First-principles data

Task: estimate the r²SCAN+rVV10 result for a surface N atom (bonded to H and 3 Ti, and to Al of the adsorbate; 0.2 Å above the adsorbate-free surface's top heavy atom) beside the adsorbed product of the step N-H* + AlCl3 → N-AlCl2* + HCl on NH/TiN(111) (1 ML, bulk-continuation N sites) (coverage 1.08 per nm²) (remark: an idealized termination; the product may have lower forms).
Answer: bond length d(N-H) 1.02 Å, shortest N-Ti bond distance 2.12 Å, max. N-Ti bond distance 2.33 Å and N(surface)-Al(adsorbate) bond distance 1.94 Å

Task: estimate the r²SCAN+rVV10 result for an N atom (in H3N2Ni; bonded to H, N and Ni; accepting an H bond from O) of the adsorbed product of the step O-Ni(acac)* + N2H4 → O-Ni(NHNH2)* + Hacac (earlier: Ni(acac)2 binds at O-H and loses acac as Hacac) on α-cristobalite SiO2(101) surface with 4.9 single silanol groups per nm² (coverage 0.61 per nm²) (remark: the product may have lower forms).
Answer: bond length d(N-H) 1.02 Å, length of the N–N bond 1.41 Å, bond length d(N-Ni) 1.81 Å, H···acceptor distance of the hydrogen bond accepted from O 1.68 Å and height h above the top non-H atom of the adsorbate-free slab 1.8 Å

Q: What does r²SCAN+rVV10 give for a surface N atom (bonded to H and Si, and to C of the adsorbate; donating an H bond to N; 0.6 Å below the adsorbate-free surface's top heavy atom) beside reacted 2,2,6,6-tetramethyl-3,5-heptanedione (enol) (inserted into a surface Si-N bond) on amorphous Si3N4 with 4.3 NH2 and 4.3 NH per nm² (coverage 0.43 per nm²) (remark: one small patch, and a learned potential made the glass; the surface is metastable, as it has a lower form; other products may be lower)?
A: The bond length d(N-H) is 1.02 Å, the bond length d(N-Si) is 1.76 Å, the N(surface)-C(adsorbate) bond distance is 1.44 Å and the hydrogen-bond distance from the donated H to the N acceptor is 2.11 Å.

Task: estimate the r²SCAN+rVV10 result for an N atom (in H3N2; bonded to H and N, and to Ga of the surface) of the adsorbed product of the step N2H4 → NHNH2* + H* (N2H4 dissociates at a bond to H) on clean GaN(10-10) slab (coverage 1.01 per nm²) (remark: the product may have lower forms).
Answer: bond length d(N-H) 1.02 Å, length of the N–N bond 1.47 Å, N–Ga bond length to the surface 1.94 Å and height h above the top non-H atom of the adsorbate-free slab 1.8 Å

Task: estimate the r²SCAN+rVV10 result for an N atom (in H3N2; bonded to H and N, and to 3 Ti of the surface) of the adsorbed product of the step N2H4 → NHNH2* + H* (N2H4 dissociates at a bond to H) on bare Ti(0001) (coverage 0.84 per nm²) (remark: the product may have lower forms).
Answer: bond length d(N-H) 1.02 Å, length of the N–N bond 1.46 Å, shortest adsorbate–surface N–Ti distance 2.15 Å, d_max(N–Ti_surf) 2.52 Å and height h above the top non-H atom of the adsorbate-free slab 1.5 Å

Q: What does r²SCAN+rVV10 give for an N atom (bonded to H and 2 C, and to Hf of the surface) of intact adsorbed HNMe2 on hydroxylated m-HfO2(001) at a bridging OH coverage of 7.6 nm⁻² (coverage 0.95 per nm²)?
A: The bond length d(N-H) is 1.02 Å, the shortest N-C bond distance is 1.47 Å, the max. N-C bond distance is 1.48 Å, the N–Hf bond length to the surface is 2.46 Å and the height h above the top non-H atom of the adsorbate-free slab is 1.3 Å.

Q: What does r²SCAN+rVV10 give for an N atom (bonded to H, C and Si, and to Zr of the surface) of intact adsorbed SiH2(NHtBu)2 on hydroxylated m-ZrO2(-111) at a bridging OH coverage of 4.5 nm⁻² (coverage 0.75 per nm²) (remark: a bond of the surface opens)?
A: The bond length d(N-H) is 1.02 Å, the bond length d(N-C) is 1.51 Å, the bond length d(N-Si) is 1.79 Å, the N–Zr bond length to the surface is 2.51 Å and the height h above the top non-H atom of the adsorbate-free slab is 0.8 Å.

Q: What does r²SCAN+rVV10 give for a surface N atom (bonded to 2 H and Al, and to Ti of the adsorbate; 0.1 Å above the adsorbate-free surface's top heavy atom; one of 2 alike) beside intact adsorbed TiCl4 on AlN(10-10) with coadsorbed NH2 and H, one on each first-layer Al and N atom, respectively (coverage 1.08 per nm²)?
A: The bond length d(N-H) is 1.02 Å, the bond length d(N-Al) is 1.88 Å and the N(surface)-Ti(adsorbate) bond distance is 2.25 Å.